Simulation summary

## C (Fd-3m), under a constant hydrostatic pressure of 8 GPa, in shear on (111) along [11-2], other stresses relaxed, stress and strain counted from the hydrostatic state
HSE06 on r²SCAN geometries results
remark: not checked against measurements
τ_ideal (est. at r2SCAN γ_peak): 112.1 GPa

## interstitial B at the Σ5 (310)[001] symmetric tilt grain boundary in fluorite CoSi2, solute coverage of 1.12 nm⁻²
LAK + Landauer transport results
remark: the same calculation in r2SCAN missed its lab check on pure metals' clean boundaries; a lower structure may exist; may not be converged
change in specific resistance relative to the clean grain boundary: 0.51 fΩ m²
Sharvin-corrected specific resistance: 2.98 fΩ m²
average reflection probability R: 70.1 %
G/A (Landauer): 0.2350 ×10¹⁵ S/m²

## Cu (Fm-3m), vanadium (V, which isn't a vacancy) on Cu's site next to a vacancy of Cu, in the lowest form on its migration path
DFT (PBEsol) results
remark: this method missed its lab check
P_min, lowest principal value of the elastic dipole tensor Pij (P > 0 for expansion): -1.4 eV
second-largest principal component of the elastic dipole tensor (positive if the defect expands the lattice): -1.4 eV
largest principal value of the elastic dipole tensor (positive for lattice expansion): -0.9 eV

## amorphous SiO2 with 4.1 OH per nm², Si atom (in C6H15O3Si; bonded to 3 O, and to O of the surface) of the adsorbed product of the step O-H* + Si(OEt)4 → O-Si(OEt)3* + EtOH, coverage 0.69 per nm²
HSE06 ΔSCF on r²SCAN+rVV10 geometries results
remark: not checked against measurements; one small patch, and a learned potential made the glass; the surface is metastable, as it has a lower form; the product may have lower forms
core-level Si 2p3/2 binding-energy shift (relative to Si bonded to 4 O in gaseous Si(OEt)4): 0.56 eV

## SiH2N(CH3)2* → N(CH3)2* + SiH2* on Mo(321)
optB88-vdW//rev-vdW-DF2 results
remark: not checked against measurements
reaction energy with each species adsorbed separately: -0.78 eV

## isolated neutral Rb–Xe atom pair, lowest-energy state found, separate α and β spatial orbitals
scalar-relativistic r²SCAN results
N↑ − N↓ at 2.4 Å separation: 1
N↑ − N↓ at 2.6 Å separation: 1
N↑ − N↓ at 2.8 Å separation: 1
N↑ − N↓ at 3 Å separation: 1
N↑ − N↓ at 3.25 Å separation: 1
N↑ − N↓ at 3.5 Å separation: 1

## isolated neutral Rh–W atom pair, state: lowest found, energy reference: free atoms
scalar-relativistic PBE0 results
remark: not checked against measurements
interaction energy at a separation of 0.4 Å: 7525.6 eV
interaction energy at a separation of 0.45 Å: 5217.8 eV
interaction energy at a separation of 0.5 Å: 3673.7 eV
interaction energy at a separation of 0.6 Å: 1965.0 eV
interaction energy at a separation of 0.7 Å: 1119.4 eV
interaction energy at a separation of 0.8 Å: 649.8 eV

## amorphous SiOCN (hydrogen content 11 at.%, cell composition Si40O40N18C10H14), reaction Si-N + NH3 → Si-NH2 + H-N of one molecule with one Si-N bond, one representative 1.73 Å bond forming Si–N–Si angles of 116° and 118°, with 2 O, 1 N and 1 C ligands on the attacked Si and 3 Si on the leaving N
rev-vdW-DF2 on r²SCAN+rVV10 geometries results
remark: barely checked against measurements; the glass is a bond-switching model; probably about 0.2 eV too low, to judge by coupled cluster on molecules; the attacked bond doesn't fully break; a higher saddle may lie on the way
E(TS) − E(free molecule) − E(empty glass): 2.18 eV
activation energy Ea from the lowest-energy pre-reaction state at the bond: 2.82 eV

## gaseous AsHMe, name: hydrido(methyl)arsenic
CCSD(T)//ωB97X-D3(BJ) results
remark: not checked against measurements
vertical ionisation energy (VIE): 8.57 eV
vertical EA: 0.86 eV
electron affinity E(optimized neutral) − E(optimized anion): 0.93 eV
VDE (anion): 0.93 eV

## bilayer of α-In2Se3-type Ga2S3 (fourfold side down) with its upper layer shifted 5/6 of the cell's long diagonal from AbBcA AbBcA stacking, sites lettered from the bottom, anions in capitals, AbBcA BcCaB is at 1/3
r²SCAN+rVV10 results
remark: not checked against measurements
energy relative to AbBcA BcCaB stacking: 39.99 meV per unit cell
perpendicular distance between facing atomic planes of neighbouring layers: 3.454 Å
electrostatic potential difference (vacuum above minus vacuum below): -3131.0 mV

## CO on I-precovered Rh(111) (4.0 I/nm²), simulation cell of 1.01 nm² in the surface plane
rev-vdW-DF2 results
net Bader charge of the adsorbate: -0.38 e
work function change upon adsorption, ΔΦ: 0.27 eV
wavenumber of the stiffest harmonic adsorbate mode: 1698 cm^-1

## CClBr2⁻ formation by electron attachment to gas-phase CFClBr2 with loss of a neutral fluorine atom
ωB97M-V//ωB97X-D3(BJ) results
remark: not checked against measurements
0 K thermochemical threshold energy: 2.31 eV